Simulation summary

U3O10H2 (space group P-1) was studied in r2SCAN, where its me* equals 23.00 m₀.
Within r²SCAN+rVV10, Ag2Ba2AsP (space group P-6m2) is found to have a me* of 0.55 m₀.
Within r2SCAN, RbNaRu2O8 (space group P2/c) is found to have a me* of 7.80 m₀.
Within r2SCAN, HfAc2O2N2 (space group I4/mmm) is found to have a me* of 0.48 m₀.